Simulation summary

| Compound | Space group | Case | Method | Remark | Result |
|---|---|---|---|---|---|
| BiIn3Li | I4mm | - | r2SCAN+rVV10, for the best-conducting or the mean polarisation | - | lowest plasmon energy (best-conducting or mean polarization) 11.62 eV |
| Ga6Mg11Na2 | R-3m | - | r2SCAN, for the best-conducting or the mean polarisation | - | lowest plasmon energy (best-conducting or mean polarization) 12.16 eV |
| Ni2ScTi2Zr | Pmc21 | - | r2SCAN, for the best-conducting or the mean polarisation | above a zero of ε1 at 0.50 eV that is too damped to count | lowest plasmon energy (best-conducting or mean polarization) 14.92 eV |
| Li5N3Ni3 | P-62m | - | r2SCAN+rVV10, for the best-conducting or the mean polarisation | - | lowest plasmon energy (best-conducting or mean polarization) 4.42 eV |
| ZrIn3 | I4/mmm | - | r2SCAN, for the best-conducting or the mean polarisation | - | lowest plasmon energy (best-conducting or mean polarization) 12.91 eV |
| ThCu2Sn2 | P4/nmm | - | r2SCAN, for the best-conducting or the mean polarisation | - | lowest plasmon energy (best-conducting or mean polarization) 13.79 eV |
| LuPt | Pnma | - | r2SCAN, for the best-conducting or the mean polarisation | above a zero of ε1 at 2.18 eV that is too damped to count | lowest plasmon energy (best-conducting or mean polarization) 13.75 eV |
| CaCo2Si2 | I4/mmm | wavelength: 633, thickness: 10 | PBEsol, for the best-conducting or the mean polarisation | - | lowest plasmon energy (best-conducting or mean polarization) 16.13 eV |
| 3R-CNb2S2 | - | - | r2SCAN, for the best-conducting or the mean polarisation | - | lowest plasmon energy (best-conducting or mean polarization) 22.18 eV |
| CdSiY | P-6m2 | wavelength: 633, thickness: 10 | r2SCAN, for the best-conducting or the mean polarisation | - | lowest plasmon energy (best-conducting or mean polarization) 13.51 eV; photon energy at which the interband ε2 reaches 1 for the best-conducting or the mean polarization 0.76 eV |
| AsPdS | Pmn21 | - | r2SCAN, for the best-conducting or the mean polarisation | - | lowest plasmon energy (best-conducting or mean polarization) 19.77 eV |
| HfSbTe | P4/nmm | - | r2SCAN+D4, for the best-conducting or the mean polarisation | - | lowest plasmon energy (best-conducting or mean polarization) 17.76 eV |
| InSi2Y2 | P4/mbm | - | r2SCAN, for the best-conducting or the mean polarisation | - | lowest plasmon energy (best-conducting or mean polarization) 14.53 eV |
| HgMgNa2P | P4/nmm | - | r2SCAN+rVV10, for the best-conducting or the mean polarisation | - | lowest plasmon energy (best-conducting or mean polarization) 1.57 eV |
| Lu5PtTe4 | I4/m | - | r2SCAN+rVV10, for the best-conducting or the mean polarisation | - | lowest plasmon energy (best-conducting or mean polarization) 16.03 eV |
| Ni2AlGe | Fm-3m | - | r2SCAN, for the best-conducting or the mean polarisation | above a zero of ε1 at 1.41 eV that is too damped to count | lowest plasmon energy (best-conducting or mean polarization) 19.59 eV |
| Ga2Pt2Y | I4/mmm | - | r2SCAN, for the best-conducting or the mean polarisation | - | lowest plasmon energy (best-conducting or mean polarization) 14.19 eV |
| CHf2N3Zr2 | R-3m | - | r2SCAN, for the best-conducting or the mean polarisation | above a zero of ε1 at 2.75 eV that is too damped to count | lowest plasmon energy (best-conducting or mean polarization) 16.51 eV |
| HfSe3Zr | C2/m | - | r2SCAN, for the best-conducting or the mean polarisation | - | lowest plasmon energy (best-conducting or mean polarization) 19.79 eV |
| B2 CuSc | - | - | r2SCAN, for the best-conducting or the mean polarisation | above a zero of ε1 at 2.36 eV that is too damped to count | lowest plasmon energy (best-conducting or mean polarization) 13.04 eV |
| InNaPd2 | I4/mmm | - | r2SCAN, for the best-conducting or the mean polarisation | - | lowest plasmon energy (best-conducting or mean polarization) 7.15 eV |
| BaCu2P2 | I4/mmm | wavelength: 800, thickness: 10 | PBEsol, for the best-conducting or the mean polarisation | - | lowest plasmon energy (best-conducting or mean polarization) 1.65 eV |
| SrAu2Zn3 | P6/mmm | wavelength: 633, thickness: 10 | PBEsol, for the best-conducting or the mean polarisation | - | lowest plasmon energy (best-conducting or mean polarization) 8.50 eV |
| SrY2Te3Se3 | Pmmn | - | r2SCAN+rVV10, for the best-conducting or the mean polarisation | above a zero of ε1 at 2.38 eV that is too damped to count | lowest plasmon energy (best-conducting or mean polarization) 16.46 eV |